First-principles data

Within transition-state theory on HSE06-D3(BJ)//r2SCAN+rVV10, the reaction [C4H7O2]* + Ru(tmm)(CO)3 → [C4H7O2]Ru(tmm)(CO)2* + CO (Ru(tmm)(CO)3 = tricarbonyl(trimethylenemethane)ruthenium) at a full inhibitor layer of butanoic acid (bound by nPrCOOH + NH2* → C4H7O2* + NH3; 4.3 per nm²), less one molecule per cell, on a-Si3N4 with 4.3 NH2/nm² and 4.3 NH/nm² (in-plane cell area 1.16 nm², pressure of the gas 10 Pa) (remark: not checked against measurements; an unconfirmed saddle; its edge-sharing tetrahedra may be unusually reactive; one patch of a glass that a learned potential made; the slab has a lower form; with estimated vibrations) is found to have a common logarithm of the net per-site reaction rate in s⁻¹ at 150 °C, competition from other reactions ignored of -20.4, a common logarithm of the net per-site reaction rate in s⁻¹ at 250 °C, competition from other reactions ignored of -16.5 and a common logarithm of the net per-site reaction rate in s⁻¹ at 350 °C, competition from other reactions ignored of -13.9.

Within rev-vdW-DF2//r2SCAN+rVV10, Mo(CO)6 adsorbed on a full inhibitor layer of 2,2,6,6-tetramethyl-3,5-heptanedione (enol) (bound by Hthd + OH* → C11H19O2* + H2O; 1.4 per nm²) on amorphous SiO2 with 4.1 OH/nm² (simulation cell cross-section 1.45 nm²) (remark: not checked against measurements; one patch of a glass that a learned potential made; the reference layer relaxed to a lower form; the slab has a lower form) is found to have an adsorption energy for molecular (undissociated) adsorption, negative if favourable of -0.44 eV.

Within ωB97M-V/SMD//B3LYP-D4 with no outer waters and a literature proton hydration energy, the aqueous half-reaction [RuF2(H2O)4]²⁺ + e⁻ ⇌ [RuF2(H2O)4]⁺ (remark: this method missed its lab check; the method's mean absolute error on like measurements is 0.49 V) is found to have an E⁰ vs. standard hydrogen electrode of 1.99 V.

O on C's site in C (space group Fd-3m) (charge +2, no free-carrier scattering, 1e20 defects/cm³, 300 K, relaxation-time approximation) was studied in r2SCAN + T-matrix and Boltzmann transport (remark: this method missed its lab check on dopants that give free carriers), where its frequency below which phonons carry 50% of the heat equals 7.5 THz and its phonon mean free path at 50% cumulative thermal conductivity equals 490 nm.

Within r2SCAN, a Ga atom (with a share of the trapped electrons; neighbours O at 1.84, 1.90 and 1.94 Å; nearest metal Ga at 2.55 Å; 4.61 Å from the defect) at an O vacancy holding one H (charge -1; as H on metal; the missing O was bonded to 3 Ga; nearest metals Ga at 2.1 Å, Ga at 2.2 Å, Ga at 2.3 Å, Ga at 3.1 Å and Ga at 3.7 Å) in amorphous indium gallium oxide with an atomic In:Ga ratio of 1:5 (remark: not checked against measurements; a learned potential made the glass; metals trap two of the electrons, and in HSE06 such forms are almost never as stable as charge +1; includes a lasting rearrangement of the glass; without the cell's charged background, about 0.2 eV higher per unit of positive charge; with the core hole its sign may differ) is found to have an initial-state Ga 1s core-level shift (CLS) from the mean Ga binding energy in the defect-free film of 0.14 eV and an initial-state ΔBE(Ga 1s) vs. the same atom without the defect of 0.10 eV.

Within r2SCAN-D4//ωB97X-D3(BJ), the gas-phase ion-pair formation e⁻ + Rh(CO)2(NO) → Rh(CO)2⁻ + NO⁺ + e⁻ (remark: not checked against measurements) is found to have a thermochemical threshold Eth(0 K) of 9.69 eV.

Within r2SCAN, Mo (space group Im-3m) (in hydrostatic tension) (remark: past the first instability in r2SCAN) is found to have a minimum phonon frequency over q-points commensurate with a small supercell at an average linear strain of 6% (excluding acoustic modes at Γ, imaginary given as negative) of -0.42 THz, a minimum phonon frequency over q-points commensurate with a small supercell at an average linear strain of 8% (excluding acoustic modes at Γ, imaginary given as negative) of -2.59 THz and a minimum phonon frequency over q-points commensurate with a small supercell at an average linear strain of 12% (excluding acoustic modes at Γ, imaginary given as negative) of -4.14 THz.

Within HSE06, F_O in amorphous In-Zn oxide (In:Zn = 1:1) (O site originally coordinated by two Zn at 1.87 and 1.95 Å and one In at 2.03 Å) (remark: a learned potential made the glass; not checked against measurements; one site in one model) is found to have an energy change on filling the oxygen vacancy from ½F2 (charge 0 before and +1 after, Fermi level at the conduction band edge, negative if favourable) of -3.84 eV and an energy change on filling the oxygen vacancy from ½F2 (charge +2 before and +1 after, Fermi level at the conduction band edge, negative if favourable) of -4.02 eV.

Within r2SCAN+rVV10, an F atom (bonded to Si, and to Ti of the surface; one of 4 alike) of intact adsorbed SiF4 on clean (100)-oriented TiN surface (adsorbed at an areal density of 0.86/nm²) is found to have an interatomic distance between bonded F and Si atoms of 1.68 angstrom, a F–Ti(surf) bond length of 2.31 angstrom and a height above the topmost non-hydrogen atom of the adsorbate-free surface of 2.1 angstrom.

a 4-layer stack of MoSe2 in AbA BcB CbC BaB stacking (sites lettered from the bottom, anions in capitals) was studied in LDA (remark: not checked against measurements; the LDA lacks long-range dispersion), where its layer-layer binding energy per vdW interface equals 13.12 meV/Å².

Within DD-PBE0 on HSE06 geometries, a complex of substitutional Zn and substitutional Al in diamond cubic Si (space group Fd-3m, no. 227) (q = 0, S = 1/2, approximate Cs symmetry) (remark: the cell is far too small for this state) is found to have a total spin-up minus spin-down population of the Al atoms of 0.01 electrons, a total spin-up minus spin-down population of the Si atoms of 0.92 electrons and a total spin-up minus spin-down population of the Zn atoms of 0.07 electrons.

A N-on-C substitution in 3C-SiC (defect charge +1, concentration 1e20 cm⁻³, carrier-phonon scattering not included) was studied in HSE06 (partly with r2SCAN force constants) + T-matrix and Boltzmann transport (remark: the same calculation in r2SCAN missed its lab check on dopants that give free carriers; the defect's scattering is probably a little low; the change in the bonds probably reaches beyond the atoms calculated), where its κ_lat at room temperature with the defect modeled as a pure force-constant perturbation equals 519 W/m-K.

Within ωB97M-V/SMD//B3LYP-D4 with no outer waters, the aqueous conversion of [La(C2O4)(H2O)7]⁺ (capped square antiprismatic, singlet, ligand bound by 2 carboxyl O) to [La(C2O4)(H2O)8]⁺ (tricapped trigonal prismatic, singlet, ligand bound by 1 carboxyl O) (balanced by liquid water; ligand, in any protonation state: oxalate) (remark: not checked against measurements) is found to have a ΔG° at 25 °C of 30.8 kJ/mol.

the gas-phase dissociation W(CO)4(CNMe) → W(CO)3(CNMe) + CO (CNMe: methyl isocyanide) was studied in B2GP-PLYP-D3(BJ)//ωB97X-D3(BJ) (remark: not checked against measurements), where its bond dissociation energy at 0 K equals 2.00 eV.

Within PBE0-D3(BJ), the gas-phase reaction GeF4(thf) → GeF4 + THF (thf: tetrahydrofuran) (remark: not checked against measurements) is found to have a bond-breaking enthalpy at 298 K of 48.9 kJ/mol and a reaction entropy at 298 K and 1 bar of 154 J/(mol K).

Within r2SCAN ΔSCF on r2SCAN+rVV10 geometries, a surface Al atom (bonded to 6 Ru and 3 Al, and to S of the adsorbate; level with the adsorbate-free surface's top heavy atom) beside reacted COS (split into CO (on Ru) and S (on Al and Ru)) on clean (110)-oriented RuAl surface (adsorbed at an areal density of 1.00/nm²) (remark: its lab check passed, but had no case like this; other products may be lower) is found to have a ΔEB(Al 2p3/2) relative to the substrate line of 0.70 eV, an Al 2p3/2 XPS shift due to initial-state effects, measured from the substrate's own peak of 0.79 eV and a final-state term of ΔEB(Al 2p3/2) relative to the substrate peak of -0.09 eV.

Within r2SCAN, GaN (gallium nitride) (space group P63mc, no. 186) (wurtzite phase, under negative hydrostatic pressure) is found to have a σ_hyd (tensile, mean linear strain 0.8%) of 4.40 GPa, a σ_hyd (tensile, mean linear strain 2%) of 10.2 GPa, a σ_hyd (tensile, mean linear strain 4%) of 17.8 GPa, a σ_hyd (tensile, mean linear strain 6%) of 23.3 GPa, a σ_hyd (tensile, mean linear strain 8%) of 27.1 GPa and a σ_hyd (tensile, mean linear strain 10%) of 29.5 GPa.

MoCl5 adsorbed on hydroxylated rutile SnO2(110), with 4.7 terminal OH and 4.7 bridging OH per nm² (molecular adsorption, coverage 0.78 nm⁻²) was studied in rev-vdW-DF2//r2SCAN+rVV10 (remark: not checked against measurements; depends on the slab's thickness), where its adsorption energy, negative when adsorption is favourable equals -0.98 eV.

Within LDA, P21/c Hf0.5Zr0.5O2 with 3.12% of the cations replaced by Ba, charge-balanced by O vacancies at 1.56% site concentration (+2% biaxial strain relative to the polar phase's (001) plane, lowest-energy orientation for this phase, one Zr16Hf15BaO63 SQS cell) (remark: not checked against measurements) is found to have a ⟨ε^S⟩, static relative permittivity of 18.6, an εr,⊥ (static, clamped), long axis and twofold axis in the film's plane of 20.9, an average ion-clamped dielectric constant ε∞ of 5.10, a lowest eigenvalue of the clamped static dielectric tensor of 15.7, an ε2^S (static, ε1^S ≤ ε2^S ≤ ε3^S, principal values) of 19.1 and a greatest principal value of the static relative permittivity tensor at zero strain change of 20.9.

Within r2SCAN, an O atom (bonded to 1 In and 3 Zn at 1.97 to 2.11 Å) in amorphous In-Ga-Zn-O (In:Ga:Zn = 1:1:2) (undefected host, quenched structure no. 3) (remark: such values missed their lab check; a learned potential made the glass) is found to have a ¹⁷O quadrupolar coupling constant C_Q of 3.19 MHz and an EFG asymmetry parameter η of 0.34.

the fragmentation of Ru(10-11)-bound BN(C(CH3)(NCH3))(CH3) into adsorbed atomic boron and adsorbed N,N'-dimethylacetamidinate (Me-amd) (Me-amd: N,N'-dimethylacetamidinate) was studied in harmonic transition-state theory on rev-vdW-DF2 (remark: this method missed its lab check on barriers), where its 200 °C forward rate constant, log10(k/s⁻¹) equals 1.9, its 300 °C forward rate constant, log10(k/s⁻¹) equals 3.7, its 400 °C forward rate constant, log10(k/s⁻¹) equals 5.0 and its log10 of the site-normalized backward rate constant in s⁻¹ at unit coverages, 300 °C equals 3.9.

NH2/Ni(111) (cell cross-section 0.85 nm^2) was studied in rev-vdW-DF2 (remark: lies above a mixture of thinner and denser layers in rev-vdW-DF2), where its Φ at 10.6 adsorbates per nm² equals 2.97 eV and its mean atoms-in-molecules (Bader) net charge per adsorbate at 10.6 per square nanometre equals -0.41 e.

Within ωB97M-V//r2SCAN+rVV10, SOCl2 adsorbate on a hydroxylated monoclinic ZrO2(-111) surface with a bridging OH coverage of 4.5 per nm² (molecular adsorption, coverage 0.75 nm⁻²) (remark: not checked against measurements; at best metastable, as a reacted form is lower in r2SCAN+rVV10) is found to have an adsorption energy, negative when adsorption is favourable of -0.98 eV.

Within r2SCAN, a Ga atom (bonded to 4 O; 3.67 Å from the defect) at an O vacancy holding one H (charge -1; as H on metal; the missing O was bonded to 4 Ga; nearest metals Ga at 1.2 Å, Ga at 1.5 Å, Ga at 3.2 Å, Ga at 3.4 Å and Ga at 3.4 Å) in amorphous Ga2O3 (a-Ga2O3) (remark: not checked against measurements; a learned potential made the glass; metals trap two of the electrons, and in HSE06 such forms are almost never as stable as charge +1; without the cell's charged background, about 0.2 eV higher per unit of positive charge; with the core hole its sign may differ) is found to have an initial-state Ga 1s core-level shift (CLS) from the mean Ga binding energy in the defect-free film of -0.22 eV and an initial-state ΔBE(Ga 1s) vs. the same atom without the defect of -0.04 eV.